First-principles data

With HSE06+D3, we obtain for rhombohedral YOCl (space group R-3m) an incompressibility of 37 GPa.

With TASK, we obtain for cubic NaBa2O6At (space group Fm-3m) (-3.6% [001] uniaxial strain) a calculated E_g (direct) of 2.299 eV.